Calculated properties

With r2SCAN+rVV10, we obtain for Hf0.5Zr0.5O2 (polar orthorhombic Pca2₁) doped with Sm on 6.25% of the cation sublattice and charge-balanced by vacancies on 1.56% of O sites (zero stress, single Hf15Zr15Sm2O63 SQS, single domain, axis 1 ∥ long axis, axis 3 ∥ P (fluorite reference)) a clamped-ion piezoelectric constant e33 of 0.60 C/m², an internal-strain part of the piezoelectric constant e33 of -2.17 C/m² and a clamped-ion elastic constant C33 of 426 GPa.

Calculations on Sc-doped wurtzite GaN with Sc on 50% of cation sites (no applied stress, one SQS realization with cell contents Ga24Sc24N48, uniformly poled (one domain)) with r2SCAN+rVV10 yield a clamped-ion piezoelectric constant e33 of -0.77 C/m², an internal-strain part of the piezoelectric constant e33 of 3.53 C/m² and a clamped-ion elastic constant C33 of 315 GPa.

Calculations on wurtzite AlN with 25% In on the cation sublattice, the In atoms filling neighboring basal planes in turn (no external stress, supercell composition Al36In12N48, one polar domain) with r2SCAN+rVV10 yield a clamped-ion piezoelectric constant e33 of -0.57 C/m², an internal-strain part of the piezoelectric constant e33 of 1.74 C/m² and a clamped-ion elastic constant C33 of 450 GPa.

With r2SCAN+rVV10, we obtain for Gd,Nb-codoped polar orthorhombic HfO2 (Pca2₁) with 12.5% Gd and 12.5% Nb on the cation sites (zero stress, single Hf24Gd4Nb4O64 SQS, single domain, axis 1 ∥ long axis, axis 3 ∥ P (fluorite reference)) a clamped-ion piezoelectric constant e33 of 0.63 C/m², an internal-strain part of the piezoelectric constant e33 of -2.47 C/m² and a clamped-ion elastic constant C33 of 436 GPa.

Calculations on wurtzite AlN with Sc on 41.7% of the cation sites ((0001) film at +1% biaxial strain, one quasi-random Al28Sc20N48 cell, single domain) with r2SCAN+rVV10 (remark: functionals disagree widely) yield a clamped-ion piezoelectric constant e33 of -0.41 C/m² and an internal-strain part of the piezoelectric constant e33 of 3.80 C/m².

Calculations on wurtzite AlN with Zn on 6.25% of the cation sites and W on 2.08% of the cation sites (stress-free, one quasi-random Al44Zn3WN48 cell, single domain) with r2SCAN+rVV10 yield a clamped-ion piezoelectric constant e33 of -0.48 C/m², an internal-strain part of the piezoelectric constant e33 of 2.02 C/m² and a clamped-ion elastic constant C33 of 463 GPa.

With r2SCAN+rVV10, we obtain for wurtzite GaN co-doped with Li (8.33% of cation sites) and P (8.33% of cation sites) (no applied stress, one SQS realization with cell contents Ga40Li4P4N48, uniformly poled (one domain)) (remark: functionals disagree widely) a clamped-ion piezoelectric constant e33 of -0.77 C/m² and an internal-strain part of the piezoelectric constant e33 of 1.25 C/m².

With r2SCAN+rVV10, we obtain for Ce-substituted Pca2₁ HfO2, 12.5% of cation sites (zero stress, single Hf28Ce4O64 SQS, single domain, axis 1 ∥ long axis, axis 3 ∥ P (fluorite reference)) a clamped-ion piezoelectric constant e33 of 0.62 C/m², an internal-strain part of the piezoelectric constant e33 of -2.19 C/m² and a clamped-ion elastic constant C33 of 436 GPa.